{"formula": "InPt₅Si", "sg": "#123", "xc": "r²SCAN", "phonon energy below which half of the resistivity at 77 K lies [meV]": 9.5}
{"formula": "Cd₂PdSr", "sg": "#63", "xc": "r²SCAN", "phonon energy below which half of the resistivity at 77 K lies [meV]": 8.7}
{"formula": "NiPZr₂", "sg": "#11", "xc": "r²SCAN", "phonon energy below which half of the resistivity at 77 K lies [meV]": 18}
{"formula": "tetragonal CuZr₂", "xc": "r²SCAN", "phonon energy below which half of the resistivity at 77 K lies [meV]": 8.0}
{"formula": "PtTe", "sg": "R-3m", "xc": "PBEsol+SOC", "phonon energy below which half of the resistivity at 77 K lies [meV]": 8.0}
{"formula": "L12 Rh₃Ta", "xc": "r²SCAN", "phonon energy below which half of the resistivity at 77 K lies [meV]": 20}
{"formula": "HfSb", "sg": "#198", "xc": "PBEsol+SOC", "phonon energy below which half of the resistivity at 77 K lies [meV]": 13}
{"formula": "Y₃Zn₁₁", "sg": "#71", "xc": "r²SCAN", "phonon energy below which half of the resistivity at 77 K lies [meV]": 11}